Simulation summary

gas-phase fragmentation of the WCl<sub>4</sub>(OH)⁻ anion to WCl<sub>3</sub>(OH)⁻ and atomic chlorine by ωB97M-V//ωB97X-D3(BJ) (remark: not checked against measurements) -> dissociation energy D_0 4.24 eV
hydroxylated wurtzite ZnO(0001), with 5.6 bridging OH per nm², C atom (bonded to N and 2 C) of intact adsorbed aniline, coverage 0.92 per nm² by HSE06 ΔSCF on r2SCAN+rVV10 geometries (remark: not checked against measurements; the slab has an unscreened polarization field; a bond of the surface opens) -> C 1s CLS (ref. C bonded to N and 2 C in gaseous aniline) -1.48 eV
W_2 cluster adsorbed on Ag(111), lowest form found, unreacted with the surface by r2SCAN+rVV10 (remark: this method missed its lab check) -> cluster binding energy per atom vs. separated adatoms on the surface (positive = bound) 1.58 eV, binding energy of one atom to the rest of the adsorbed cluster, relative to an isolated adatom (positive if bound) 3.16 eV, energy per metal atom referenced to the bulk phase of the metal 4.42 eV, average binding energy per atom of the supported cluster, free-atom reference (positive = bound) 3.93 eV
amorphous InGaO_x (In/Ga = 1/1), O atom (bonded to 2 In and 2 Ga; 2.82 Å from the defect) at an O vacancy holding one H (charge -1; as H on metal; the missing O was bonded to 3 In; nearest metals In at 1.7 Å, In at 1.9 Å, In at 2.4 Å, Ga at 3.4 Å and In at 3.4 Å) by HSE06 on r2SCAN geometries (remark: such values missed their lab check; a learned potential made the glass; metals trap two of the electrons, and in HSE06 such forms are almost never as stable as charge +1) -> ¹⁷O quadrupolar coupling constant C_Q 3.21 MHz
gaseous [Mg(acac)2]2, acac: acetylacetonato by PBE0-D3(BJ) -> min. d(Mg-O) (central atom–ligand) 1.957 Å, longest Mg–O coordination distance at the Mg center 2.179 Å, IAO atomic charge at the Mg center 1.63 e, Bader partial charge on the Mg centre 1.78 e, distance between the two central atoms 2.874 Å
4H-silicon carbide (P6<sub>3</sub>mc, hexagonal), carbon-site fluorine paired with oxygen in an interstitial position, 4H polytype, charge +1, on the C site with 4 Si at 1.89 Å by r²SCAN (remark: such values missed their lab check; the frozen core may make Si's shifts 10 to 20% too large) -> initial-state ΔE<sub>B</sub>(Si 2p), defective minus perfect crystal, for a single atom 2.1 Å from the defect centre (lower signed value of 2 site types there) 0.67 eV, average initial-state Si 2p core-level shift (CLS, binding-energy scale) from pristine bulk for 2 atoms in the shell 2.1 Å from the defect center, higher in value of the shell's 2 environments 1.50 eV, initial-state shift in Si 2p core-electron binding energy (ΔCEBE) from its perfect-crystal value, for a single atom 2.2 Å from the defect center 0.66 eV, mean initial-state Si 2p binding energy shift of 2 atoms at 3.5 Å from the defect centre, relative to the pristine crystal 0.46 eV
SiH3(NMe2) adsorbed on hydroxylated monoclinic ZrO2(-111), with 4.5 bridging OH per nm², coverage 0.75 per nm², intact by rev-vdW-DF2//r2SCAN+rVV10 (remark: not checked against measurements; a bond of the surface opens) -> E<sub>ad</sub> (negative values indicate attraction to the surface) -1.48 eV
TiSi<sub>2</sub> (titanium disilicide) (Fddd, orthorhombic), indium diffusion via vacancies, on Si's site, paired with a vacancy of Si, axes a < b < c by RPBE on r2SCAN geometries (remark: not checked against measurements) -> binding energy of the solute–vacancy pair (positive values mean binding) 0.44 eV